Ni2TiAl in Fm-3m
functional: GGA-PBE
net magnetic moment: 0.00 μB per atom

Na3YF6 in R3
functional: LDA, at 0 K, by one route
spontaneous polarisation: 29.9 μC/cm²

Ir3Zn2Ge in #129
functional: r²SCAN
volume: 13.6 Å³ per atom

spinel MgRh2O4 in Fd-3m, temperature: 300
functional: r²SCAN
lattice thermal conductivity along c at 300 K by the Boltzmann equation in r2SCAN: 55.21 W/(m K)

CaBeAs2 in #129
functional: r2SCAN+rVV10
calculated band gap: 0.00 eV

BaZnGe3 in #119, wavelength: 800, thickness: 10
functional: PBEsol, from the optical spectrum
plasma energy of the free electrons: 3.65 eV

MgHgPb in #99
functional: r²SCAN
formation energy: -0.12 eV per atom

Ba2PdTl in #38
functional: r²SCAN
formation energy: -0.48 eV per atom

SrCa3Bi4 in #221
functional: r2SCAN, from the optical spectrum
plasma energy of the free electrons: 3.31 eV

SrCrMoS4 in #6
functional: r2SCAN+rVV10, averaged at 300 K
mean hole mass: 1.15 mₑ

LaIBr2 in #11
functional: r2SCAN+rVV10
lowest optical vibration: 66 cm⁻¹
top vibration frequency: 177 cm⁻¹

InTe in Pm-3m
functional: r²SCAN
formation energy: -0.10 eV per atom
expt.: InTe (I4/mcm): formation enthalpy = -17.2 kcal/mol (298 K)